Computed values

Sc2Cu3Si in P63/mmc by DFT (r2SCAN) => σ_abs/V for a small spherical nanoparticle in water at λ = 400–700 nm 17 μm²/μm³, σ_abs/V for a small spherical nanoparticle in water at λ = 700–1350 nm 6.2 μm²/μm³
Sr2InSbO6 in Fm-3m by DFT (r2SCAN) => heat of formation -2.4 eV atom⁻¹
scandium zirconium antimonide ScZr₂Sb₂ in P4/mbm by DFT (r2SCAN) => shear modulus 60.3 GPa, modulus of elasticity in tension 151 GPa, Poisson's ratio 0.25, crystal density 6.80 g/cm³, bulk modulus (K) 100 GPa, Ranganathan–Ostoja-Starzewski anisotropy index 0.31
CsOsH₂Br₈ in P-1 by r2SCAN+rVV10 => bulk modulus 12 GPa
InSbSe in Pm by r2SCAN + spin-orbit coupling => r²SCAN energy gap with spin-orbit interaction 1.03 eV
NbFeNiIr in Pmmm by DFT (r2SCAN) => total DOS at the Fermi energy calculated with SOC 0.40 per eV per atom, cohesive energy with SOC 5.79 eV atom⁻¹
gadolinium dodecaboride in Fm-3m by DFT (r2SCAN) => principal component of the electric field gradient at the boron site 1.10 ×10²¹ V/m², boron electric field gradient (EFG) asymmetry parameter 0.91, B quadrupolar coupling constant C_Q (absolute value) 1.08 MHz, highest-frequency B NQR line 0.608 MHz
Rh4In3Al in P4/mmm by DFT (r2SCAN) => σ_abs/V for a small spherical nanoparticle in water at λ = 400–700 nm 19 μm²/μm³, σ_abs/V for a small spherical nanoparticle in water at λ = 700–1350 nm 6.2 μm²/μm³
sodium copper mercury fluoride Na₂CuHgF₈ in P-1 by hybrid DFT (HSE06) => calculated minimum direct band gap 2.74 eV, calculated band gap with SOC 2.21 eV
AgCuSbO₄ in Imma by r2SCAN+U => calculated bandgap energy 0.7 eV
Y4Ge7 in C2221 by DFT (r2SCAN) => shear modulus 44.8 GPa, modulus of elasticity in tension 113 GPa, Poisson's ratio 0.26, crystal density 6.11 g/cm³, bulk modulus (K) 78.6 GPa, Ranganathan–Ostoja-Starzewski anisotropy index 0.05
potassium tantalum niobium oxide K₂TaNbO₆ in P4mm by DFT (r2SCAN) => basal-plane hole effective mass 1.2 m₀, hole effective mass along [001] 49 m₀
CaBi₃ intermetallic in Cmcm by r2SCAN+rVV10 => calculated band gap with SOC 0.00 eV [experimental value: CaBi3 (phase not stated): band gap = 0 eV (a metal, no gap)]
sodium lithium plutonium bromide Na₂LiPuBr₆ in R3 by r2SCAN+rVV10 => NN Li–Br separation 2.70 Å, NN Pu–Br separation 2.86 Å, NN Na–Br separation 2.87 Å
Mn₂TaAl intermetallic in P4/mmm by DFT (r2SCAN) => real part ε_1 of the complex permittivity for 633 nm light 3.6, dielectric loss factor ε″ at 633 nm wavelength 18
SbB₃O₆ in C2 by DFT (r2SCAN) => K/G 1.47, longitudinal acoustic velocity 5.47 km/s, transverse wave speed c_T 3.27 km/s, average sound velocity 3.62 km/s, Debye characteristic temperature 483 K, minimum lattice thermal conductivity 1.3 W/mK
Ba₂MnSi₂O₇ in C2/c by r2SCAN+U => elastic stiffness constant C46 -7.7 GPa
Ca₅Sb₂Te₂ in Cmce by r2SCAN+rVV10 => slope of E_g versus pressure -93.2 meV/GPa, calculated ∂E_g/∂(ln V) 3.65 eV, calculated change in the smallest direct energy gap per unit volumetric strain 3.65 eV, bulk modulus (K) 39.1 GPa
Ba₂Al₄Ge₃Si in P-4m2 by DFT (r2SCAN) => NN Al–Ge separation 2.63 Å, NN Al–Si separation 2.63 Å, NN Ba–Ge separation 3.40 Å
La₃FeBi intermetallic in Pm-3m by r2SCAN+rVV10 => volume per atom 29 Å3/atom
Sr₃Bi₄ intermetallic in Cmcm by r2SCAN+rVV10 => shortest Bi–Bi distance 3.22 Å, NN Sr–Bi separation 3.38 Å
LiPa₂Pt₃ intermetallic in C2/m by DFT (r2SCAN) => real part ε_1 of the complex permittivity for 633 nm light 2.5, dielectric loss factor ε″ at 633 nm wavelength 21
NdOCl in P4/nmm by DFT (r2SCAN) => effective mass of electrons in the (001) plane 0.46 m₀, m_e* along c 0.71 m₀
potassium strontium lead fluoride K₂SrPbF₈ in P2/m by r2SCAN + spin-orbit coupling => valence-band spin splitting Δ_v 0.00 meV, k-linear spin-splitting coefficient of the valence band 0.00 eV Å, SOC-induced conduction-band spin splitting 0.00 meV, k-linear conduction-band spin-splitting coefficient 0.00 eV Å